DFT results

triclinic SnGe₃Si₁₂ (P1)
functional: HSE06@PBE
calculated widest DOS gap near the Fermi level EF: 0.849 eV
calculated energy separation between the highest filled and lowest empty states: 0.849 eV

hexagonal Hf₂Ti₂AlN₃ (P6₃/mmc)
functional: SCAN
N(E) within ~0.4 eV of EF: 0.264 states/eV per atom

orthorhombic NbMoSe₄ (Pmma)
functional: PBE+D3(BJ)
remark: doubtful
N(E) within ~0.4 eV of EF: 0.498 states/eV per atom

tetragonal GeSiO₄ (P-42₁m), gallium on the germanium site, substitution level 1/4
functional: DFT (r2SCAN)
substitutional energy: 1.25 eV

cubic Li₈SeS₃ (Pm-3m)
functional: DFT-PBE
vL (polycrystal): 6.363 km/s
transverse elastic wave velocity in the polycrystal: 3.961 km/s
Debye temperature ΘD from the average sound velocity: 514.9 K

monoclinic Na₃PS₂Se₂ (P2₁)
functional: HSE06+D3(BJ)
calculated band-gap energy: 2.49 eV

orthorhombic W₂GeSi₃ (Cmmm), neutral silicon vacancy (next to 2 Ge, 3 Si and 5 W), cell size N_atoms = 24
functional: r2SCAN+D3(BJ)+SOC
N(E) within ~0.4 eV of EF: 0.309 states/eV per atom

BiSbSeTe2, sheet
functional: r2SCAN+rVV10
formation energy from the elements: -0.22 eV atom⁻¹